{"compound": "Ca2CdBi2", "space_group": "Cmc21", "system": "in the Sr2CdBi2 lattice", "method": "DFT (PBEsol)", "lowest zone-center optical phonon frequency (negative if imaginary) [cm⁻¹]": 35.85}
{"compound": "BaCrF6", "space_group": "R-3m", "system": "biaxially strained by -1% in the (0001) plane", "method": "r2SCAN meta-GGA", "remark": "doubtful: the run may have ended in a false, metastable or unconverged electronic or spin state", "lowest zone-center optical phonon frequency (negative if imaginary) [cm⁻¹]": -647.0}
{"compound": "Nb2V3Fe", "space_group": "R-3m", "system": "+3% biaxial strain in (0001), no Poisson relaxation", "method": "HSE06 hybrid DFT", "lowest zone-center optical phonon frequency (negative if imaginary) [cm⁻¹]": 106.8}
{"compound": "CuCd", "space_group": "Pnma", "method": "DFT (PBEsol)", "lowest zone-center optical phonon frequency (negative if imaginary) [cm⁻¹]": 51.75}
{"compound": "Ti4N3", "space_group": "Cmmm", "system": "-1.5% uniaxial strain along [010]", "method": "r2SCAN meta-GGA", "lowest zone-center optical phonon frequency (negative if imaginary) [cm⁻¹]": 216.0}
{"compound": "Tl3H2F", "space_group": "Immm", "system": "at a pressure of 1.5 GPa", "method": "DFT (PBEsol)", "lowest zone-center optical phonon frequency (negative if imaginary) [cm⁻¹]": -468.7}
{"compound": "HfPdPb", "space_group": "F-43m", "method": "DFT (PBEsol)", "lowest zone-center optical phonon frequency (negative if imaginary) [cm⁻¹]": 127.7, "double refraction (ne − no)": 0.000}
{"compound": "Cu7Ag", "space_group": "Fm-3m", "method": "EAM (force field)", "lowest zone-center optical phonon frequency (negative if imaginary) [cm⁻¹]": 56.39}